* 4-atom indium cluster supported on clean CoSi₂(111) with Si-Co-Si trilayer termination, unreacted with the surface: RPBE (remark: the same calculation in r2SCAN+rVV10 missed its lab check) heaped or upright form energy, taken relative to the flat-lying form 0.67 eV
* cubic ruthenium monoaluminide in No. 221, niobium diffusing by the vacancy mechanism, starting from Nb on Ru's site and a vacancy of Ru, whose lowest pair has Nb moved to Al's site: r²SCAN (remark: this method missed its lab check; an upper bound) extrinsic diffusion activation energy (fixed vacancy concentration) 2.10 eV
* 4H-carborundum in No. 186, palladium substituting for silicon, 4H polytype, charge 0, spin 1, on the hexagonal site of Si, about Cs symmetry, nucleus: C with 3 Si at 1.84 to 1.85 Å and 1 Pd at 2.10 Å, 2.1 Å from the atom with the most spin: HSE06 (remark: the ground state is unsure) ¹³C hyperfine tensor eigenvalue with the smallest absolute value 14.5 MHz, ¹³C hyperfine principal value A2 (intermediate in magnitude) 17.3 MHz, largest-magnitude principal component of the carbon-13 HFC tensor 58.5 MHz, core-polarization correction to the ¹³C Fermi-contact hyperfine coupling -17.1 MHz
* rhombohedral lanthanum aluminium oxide in No. 167, complex formed by nitrogen substituting for oxygen and strontium substituting for lanthanum, charge +2, C1 symmetry, atom: the defect's N, with 2 O, 1 Al, 1 La and 1 Sr as neighbours: r²SCAN Einstein wavenumber ν̃_E in the stiffest direction with the remaining atoms held fixed 736 cm⁻¹, ν̃_E (intermediate-stiffness axis, all other atoms fixed) 639 cm⁻¹, ν̃_E (softest axis, all other atoms fixed) 529 cm⁻¹
* InGaZnO₄ (amorphous, low density, 5.24 g/cm³), O atom (neighbours Zn at 2.06 Å (which has 4 O), Ga at 2.09 Å (5 O), In at 2.15 Å (3 O), In at 2.19 Å (5 O); 4.33 Å from the defect) at an O vacancy holding one H (charge 0; as H on metal; the missing O was bonded to 2 In and 1 Ga; nearest metals Ga at 1.9 Å, In at 2.3 Å, In at 2.4 Å, In at 2.9 Å and Ga at 3.2 Å): HSE06 on r²SCAN geometries (remark: not checked against measurements; a learned potential made the glass; this form is never the stable one in HSE06) ¹⁷O Fermi contact term -111 MHz, principal ¹⁷O hyperfine coupling constant of smallest magnitude -98.0 MHz, ¹⁷O hyperfine coupling Ayy (intermediate-magnitude principal value) -99.0 MHz, largest-magnitude principal value of the ¹⁷O hyperfine tensor -136 MHz
* a 3-atom Sn cluster on monolayer 1T-PtSe2, unreacted with the surface: r²SCAN+rVV10 (remark: this method missed its lab check) heaped or upright form energy, taken relative to the flat-lying form 0.40 eV
* LaF3(0001), ligand transfer F* + SiI4 → I* + SiFI3, which hands I to a top La atom (originally bonded to 9 F), 1.33 nm² cell: transition-state theory on ωB97M-V//r²SCAN+rVV10 (remark: r2SCAN+rVV10 missed its lab check on barriers; other bonds change too) log10 of the reaction rate per free site (s⁻¹) from the gas at 1 Torr and 150 °C 4.1, log10 of the reaction rate per free site (s⁻¹) from the gas at 1 Torr and 250 °C 3.3, log10 of the reaction rate per free site (s⁻¹) from the gas at 1 Torr and 350 °C 2.8, log10 of the first-order rate constant in s⁻¹ for reaction of the adsorbed reactant at 150 °C 7.5, log10 of the first-order rate constant in s⁻¹ for reaction of the adsorbed reactant at 250 °C 8.4, log10 of the first-order rate constant in s⁻¹ for reaction of the adsorbed reactant at 350 °C 9.1
* Pca2₁ Hf₀.₅Zr₀.₅O₂ with 6.25% Sn on the cation sites, (001) film at -2% biaxial strain, one quasi-random Hf15Zr15Sn2O64 cell, uniform polarization reversal with the polar and spacer layers swapping roles: r²SCAN+rVV10 (remark: not checked against measurements) polarization switching barrier 67.2 meV per formula unit, energy difference between the reversed and initial states at fixed dopant positions 0.1 meV per formula unit, half the switched polarization along c 59.4 μC cm⁻²
* amorphous In-Ga-Zn-O (In:Ga:Zn = 2:1:1), In atom (bonded to 4 O and 1 H; to 6 O without the defect; 1.94 Å from the defect) at an O vacancy with one H 2.2 Å away (charge -1; as H on metal; the missing O was bonded to 1 In and 2 Ga; the metals nearest to the vacant site are Ga at 1.0 Å, Ga at 1.8 Å, In at 2.7 Å, In at 3.0 Å and Zn at 3.4 Å): r²SCAN (remark: such values missed their lab check, which had only other elements; a learned potential made the glass; metals trap two of the electrons, and in HSE06 such forms are almost never as stable as charge +1; the sign means little, as η is near 1) ¹¹⁵In nuclear quadrupole coupling constant (C_Q) -203 MHz, asymmetry parameter η of the electric field gradient tensor 0.90
* amorphous In-Ga oxide (In:Ga = 1:2), O atom (bonded to 3 Ga; 2.84 Å from the defect) at an O vacancy (charge +2; the missing O was bonded to 3 Ga; nearest metals Ga at 1.9 Å, Ga at 2.1 Å, Ga at 2.4 Å, Ga at 3.1 Å and In at 3.3 Å): HSE06 on r²SCAN geometries (remark: such values missed their lab check; a learned potential made the glass) ¹⁷O quadrupole coupling constant (C_Q) 6.61 MHz
* acidic Si-O hydrolysis of SiF₃-OHf(OH)₃ (Hf silicate cluster) with H₃O⁺(aq), 3 further explicit waters, etchant at 1 mol/L, associative path: r²SCAN-D4/SMD//B3LYP-D4 (remark: this method missed its lab check; the change with temperature is unreliable; the metal has fewer neighbors than in many solids, so may react far more easily than its film; the metal may hold too few waters; forms with a further bridge, which can be much lower, were left out) base-10 logarithm of the per-bond Eyring rate in s⁻¹ at 80 °C and an etchant concentration of 1 mol L⁻¹ 6.9, base-10 logarithm of the per-bond Eyring rate in s⁻¹ at 160 °C and an etchant concentration of 1 mol L⁻¹ 7.9
* trigonal trisilicon tetranitride in No. 159, α-Si3N4-type structure, in shear on (11-20) along [0001], other stresses relaxed: RPBE (remark: not checked against measurements; the indices depend on the axes' setting, which may be turned 180° about c from the usual one) γ_eng at τ_peak 28 %
* the gas-phase ligand exchange Nb((CH3)3CN)(N(CH3)2)3 + Si2H6 → NbH((CH3)3CN)(N(CH3)2)2 + CH3N(CH3)SiH2SiH3: PBE0-D3(BJ) on a saddle from the learned potential OrbMol-v2 (remark: not checked against measurements; DFT didn't confirm this saddle) electronic energy of the singlet transition state relative to the separated reactants 4.0 kJ mol⁻¹
* HF₂⁻-induced Si-H bond rupture in the Si(GeH₃)₃-H cluster of SiGe, with NH₄⁺, in water, 3 further explicit waters, etchant at 1 mol/L, its parts already together, associative path: ωB97M-V/C-PCM//B3LYP-D4 (remark: this method missed its lab check) reactant-complex free energy at 25 °C, referenced to the free reactants 41.1 kJ mol⁻¹, ΔGIM relative to the sum of the isolated reactants (adduct intermediate, T = 25 °C) 68.1 kJ mol⁻¹, ΔG‡ of TS2 (Si–H scission with H transfer, 25 °C) measured from the separated reactants 95.0 kJ mol⁻¹, ΔGPC relative to isolated reactants (T = 25 °C) -29.8 kJ mol⁻¹
* a-Ru₄₈Al₁₂N₄₀, melt-quenched: PBEsol (remark: some light atoms bonded to each other; not fully relaxed; a learned potential made the glass) shortest Al–Al distance 2.54 Å, min. Al-to-N NN distance 1.80 Å, min. Al-to-Ru NN distance 2.41 Å, shortest N–N distance 1.14 Å, min. N-to-Ru NN distance 1.80 Å, shortest Ru–Ru distance 2.38 Å
* tetragonal SrTiO3 in I4/mcm, Au on Ti's site, charge -2, spin 1/2, about C1 symmetry, nucleus: O with 1 Ti at 1.84 Å, 1 Au at 2.10 Å and 4 Sr at 2.59 to 2.97 Å, 2.1 Å from the atom with the most spin, mean of 4 alike: HSE06 (remark: this charge is never the stable one; some of the distortion may be the host's own) ¹⁷O principal hyperfine coupling constant (smallest in magnitude) -66.2 MHz, principal component of A(¹⁷O) with the second-largest magnitude -66.3 MHz, largest-magnitude principal value of the ¹⁷O hyperfine tensor -108 MHz, core-polarization contribution to the ¹⁷O isotropic hyperfine coupling constant 11.0 MHz
* fluorinated monoclinic HfO2(-111), with 18.3 F per nm², surface F atom (bonded to Hf; 0.5 Å below the adsorbate-free surface's top heavy atom) beside intact adsorbed XeF2, coverage 0.76 per nm²: r²SCAN ΔSCF on r²SCAN+rVV10 geometries (remark: its lab check passed, but had no case like this; the surface is metastable, as it has a lower form; a bond of the surface opens) binding energy Eb of the fluorine 1s level with respect to the vacuum level of the surface without adsorbates (calibrated to one measured line) 691.15 eV
* WC in P-6m2, Rh on W's site, rich limits set by the pure elements or spontaneous vacancies, ignoring other compounds: RPBE on r²SCAN geometries (remark: not checked against measurements) Rh impurity formation energy in the W-rich limit, referenced to bulk Rh 2.11 eV, Rh impurity formation energy in the C-rich limit, referenced to bulk Rh 1.70 eV
* tungstenite (tungsten(IV) sulfide) in No. 194, hydrogen at an interstitial site, net spin 0 μB at charge +1 and 1 μB at charge 0, in a metastable form at charge +1: r²SCAN + one-dimensional multiphonon theory with HSE06 coupling (remark: one vibration describes it poorly; from an extrapolated curve; near or past the s-wave limit, so it only shows fast capture; such values missed their lab check badly, and real capture can be far faster) direct non-radiative multiphonon capture cross-section for electrons at 300 K, defect initially in charge state +1 1.1e-13 cm²
* gas-phase dissociative ionization e⁻ + CrCp(CO)2(NO) → CrCp(CO)(NO) + CO⁺ + 2 e⁻: B2GP-PLYP-D3(BJ)//ωB97X-D3(BJ) (remark: not checked against measurements; the double hybrid and the other functionals disagree) thermochemical threshold at 0 K 17.86 eV
* amorphous In-Ga-Zn oxide (In:Ga:Zn = 2:1:2), hydroxyl's O at interstitial H (charge +1): HSE06 ΔSCF on r²SCAN geometries (remark: a learned potential made the glass; some sites aren't minima in HSE06; some sites include a lasting rearrangement of the glass) O 1s ΔBE spread (1σ over 28 sites) 0.39 eV
* reaction of RuOF₄ with H₂O₂ to form RuO(OOH)F₃ and HF in the gas phase: ωB97M-V//ωB97X-D3(BJ) (remark: this method missed its lab check on transition metals' reaction enthalpies) molar reaction enthalpy ΔrH at T = 298 K -56.1 kJ mol⁻¹, Gibbs free energy of reaction at 100 °C and 1 bar -51.5 kJ mol⁻¹, Gibbs free energy of reaction at 200 °C and 1 bar -50.5 kJ mol⁻¹, Gibbs free energy of reaction at 300 °C and 1 bar -49.6 kJ mol⁻¹, Gibbs free energy of reaction at 400 °C and 1 bar -48.9 kJ mol⁻¹
* amorphous In-Ga-Zn-O (In:Ga:Zn = 1:2:1), O atom (bonded to 1 In, 2 Ga and 1 Zn; 3.64 Å from the defect) at an O vacancy holding one H (charge +1; as H on metal; the missing O was bonded to 1 In and 2 Zn; nearest metals Zn at 1.9 Å, In at 1.9 Å, Zn at 1.9 Å, Ga at 3.5 Å and Ga at 3.7 Å): HSE06 on r²SCAN geometries (remark: such values missed their lab check; a learned potential made the glass; includes a lasting rearrangement of the glass; the sign means little, as η is near 1) ¹⁷O quadrupole coupling constant (C_Q) -2.74 MHz
* rutile tin(IV) oxide, chromium substituting for tin, charge 0, spin 1, about D2h symmetry, nucleus: O with 3 Sn at 2.05 to 2.07 Å, 3.8 Å from the atom with the most spin, mean of 4 alike: HSE06 ¹⁷O principal hyperfine coupling constant (smallest in magnitude) -1.55 MHz, principal component of A(¹⁷O) with the second-largest magnitude -2.05 MHz, largest-magnitude principal value of the ¹⁷O hyperfine tensor -2.83 MHz, core-polarization contribution to the ¹⁷O isotropic hyperfine coupling constant 0.22 MHz
* theta-TaN(0001) terminated by Ta, ordered monolayer of the thiol C8H18S (R-SH → RS* + ½ H2, R = octyl), 3.84 molecules per nm², 2 per cell: optB88-vdW on rev-vdW-DF2 geometries (remark: not checked against measurements; the uncoated surface has a lower, rebuilt form) grafting energy per molecule from the vapour onto the ungrafted surface (favourable when negative) -3.66 eV
* reaction Zr(cyclo[CCHCHCHCH])CpCl2* → ZrCpCl2* + cyclo[CCHCHCHCH]* on Si-terminated ZrSi2(021) (axes c < a < b): RPBE//rev-vdW-DF2 (remark: the saddle has no imaginary mode on a rigid slab; the barrier may be too low, as DFT didn't follow the whole path; DFT didn't follow the whole path) intrinsic activation energy of the surface step, from the adsorbed reactant 1.50 eV
* [Ba(HO₂)(OH)(H₂O)₆](aq), distorted square antiprismatic, singlet, ligand bound by 1 OH, protonated at coordinated O; ligand, in any protonation state: peroxide: ωB97M-V/SMD//B3LYP-D4 with no outer waters Wiberg bond order from Ba to the ligand's OH 0.04, Ba–OH Wiberg bond index 0.06, largest Wiberg index between barium and any aqua ligand 0.04
* Si₀.₅Ge₀.₅(100) passivated with OH on the Si end and H on the Ge end of every dimer, switching sides from one dimer to the next in the row, surface Ge atom (bonded to H and 2 Ge, and to C of the adsorbate; 1.5 Å below the adsorbate-free surface's top heavy atom) beside reacted hexafluorobutadiene (inserted into a surface Ge-Si bond), coverage 0.82 per nm²: r²SCAN on r²SCAN+rVV10 geometries (remark: one random arrangement of the alloy; other products may be lower) Q_Bader of Ge (ground state) 0.59 e, final-state Bader charge of Ge, including the core-hole charge 0.39 e
* a-Ga-Zn-O (cation ratio Ga:Zn = 5:1), Ga atom (neighbours O at 1.80, 1.81 and 1.82 Å; H at 1.66 Å; nearest metal Ga at 3.06 Å; 1.66 Å from the defect) at an O vacancy holding one H (charge +1; as H on metal; the missing O was bonded to 3 Ga and 1 Zn; nearest metals Ga at 1.7 Å, Ga at 2.1 Å, Ga at 2.3 Å, Zn at 2.8 Å and Ga at 3.5 Å): LAK ΔSCF on r²SCAN geometries (remark: not checked against measurements; a learned potential made the glass; without the cell's charged background, about 0.2 eV higher per unit of positive charge) Ga 2p core-level binding energy shift relative to the Ga average in the defect-free film 0.23 eV
* amorphous In-Ga-Zn-O (In:Ga:Zn = 1:3:6), O atom (bonded to 1 Ga and 3 Zn; 3.04 Å from the defect) at an O vacancy holding two H (charge 0; as two H on metals; the missing O was bonded to 4 Zn; nearest metals Zn at 1.8 Å, Zn at 2.1 Å, Zn at 2.4 Å, Zn at 2.8 Å and Ga at 3.4 Å): r²SCAN (remark: not checked against measurements; a learned potential made the glass; with the core hole its sign may differ) O 1s XPS binding energy shift (initial-state approximation) referenced to the mean of all O sites in the defect-free film -0.31 eV, ΔEB(O 1s, initial state) with respect to the same site in the defect-free cell 0.13 eV
* clean InP(110) slab, C atom (in C2H5; bonded to 2 H and C, and to In of the surface) of the adsorbed product of the step ZnEt2 → ZnEt* + Et*, coverage 0.68 per nm²: r²SCAN+rVV10 (remark: the product may have lower forms) C–H bond length 1.09 Å, bond distance R(C–C) 1.52 Å, d(C–In_surf) 2.19 Å, vertical offset Δz from the highest non-H atom of the pre-adsorption surface 1.7 Å
* near-interface V_O–N defect in the m-HfO₂(001)/a-SiO₂ stack, 0.8 Å into the monoclinic HfO2 from interface 2: HSE06 (remark: one site in one model; the passivant doesn't stay bonded at the defect; this method missed its lab check) CTL (+4/+3) relative to the m-HfO₂ VBM 0.87 eV